r2SCAN+rVV10 gives a free-standing (111) slab of monoclinic (P21/c) ZrO2 with 6 cation layers (Zr-site Sr doping in the second metal layer, 1 Sr and 1 vacant O site per 49 Å² of film, uncapped) (remark: not checked against measurements; includes a lasting rearrangement of the host) a mean change on doping in the bond vectors of cation layer 1, counted from the face near the dopants of 0.81 Å, a mean change on doping in the bond vectors of cation layer 2, counted from the face near the dopants of 0.45 Å, a mean change on doping in the bond vectors of cation layer 3, counted from the face near the dopants of 0.16 Å, a mean change on doping in the bond vectors of cation layer 4, counted from the face near the dopants of 0.09 Å, a mean change on doping in the bond vectors of cation layer 5, counted from the face near the dopants of 0.04 Å and a mean change on doping in the bond vectors of cation layer 6, counted from the face near the dopants of 0.02 Å.
r2SCAN+rVV10 predicts that an unsupported 6-cation-layer slab model of the rutile (P42/mnm) TiO2 (110) surface (p(2×1), clean surfaces, 2 In on Ti sites plus 1 O vacancy per 38 Å², dopants one cation layer below the surface) (remark: not checked against measurements) has a mean change on doping in the bond vectors of cation layer 1, counted from the face near the dopants of 0.35 Å, a mean change on doping in the bond vectors of cation layer 2, counted from the face near the dopants of 0.38 Å, a mean change on doping in the bond vectors of cation layer 3, counted from the face near the dopants of 0.09 Å, a mean change on doping in the bond vectors of cation layer 4, counted from the face near the dopants of 0.05 Å, a mean change on doping in the bond vectors of cation layer 5, counted from the face near the dopants of 0.02 Å and a mean change on doping in the bond vectors of cation layer 6, counted from the face near the dopants of 0.01 Å.
r2SCAN+rVV10 gives a free-standing (-111) slab of monoclinic (P21/c) ZrO2 with 6 cation layers (bare, doped with 1 Al for Zr and 1 F for O per 44 Å² cell, dopants in the middle layers) (remark: not checked against measurements) an average bond-vector distortion on doping, cation layer 1 from the surface, two-face average of 0.04 Å, an average bond-vector distortion on doping, cation layer 2 from the surface, two-face average of 0.07 Å and an average bond-vector distortion on doping, cation layer 3 from the surface, two-face average of 0.18 Å.
r2SCAN+rVV10 predicts that a free-standing (-111) film of 6 cation layers cut from monoclinic (P21/c) HfO2 (bare, doped with 1 Ca for Hf and 1 O vacancy per 44 Å² cell, dopants in the outermost cation layer) (remark: not checked against measurements) has a mean change on doping in the bond vectors of cation layer 1, counted from the face near the dopants of 0.42 Å, a mean change on doping in the bond vectors of cation layer 2, counted from the face near the dopants of 0.08 Å, a mean change on doping in the bond vectors of cation layer 3, counted from the face near the dopants of 0.02 Å, a mean change on doping in the bond vectors of cation layer 4, counted from the face near the dopants of 0.01 Å, a mean change on doping in the bond vectors of cation layer 5, counted from the face near the dopants of 0.01 Å and a mean change on doping in the bond vectors of cation layer 6, counted from the face near the dopants of 0.01 Å.
r2SCAN+rVV10 predicts that a free-standing (0001)-cut membrane of corundum-structured Al2O3 (R-3c) comprising 7 cationic layers (clean 2×2 slab cell, 1 Ga replacing Al per 78 Å² cell, dopants in the surface cation layer, indices w.r.t. the 4.8 × 4.8 × 13.0 Å cell) (remark: not checked against measurements) has a mean change on doping in the bond vectors of cation layer 1, counted from the face near the dopants of 0.02 Å, a mean change on doping in the bond vectors of cation layer 2, counted from the face near the dopants of 0.01 Å, a mean change on doping in the bond vectors of cation layer 3, counted from the face near the dopants of 0.00 Å, a mean change on doping in the bond vectors of cation layer 4, counted from the face near the dopants of 0.00 Å, a mean change on doping in the bond vectors of cation layer 5, counted from the face near the dopants of 0.00 Å and a mean change on doping in the bond vectors of cation layer 6, counted from the face near the dopants of 0.00 Å.